Computed values

Crystal	Symmetry	Theory	Compression modulus [GPa]
MgHg2N2	P-3m1	PBE	91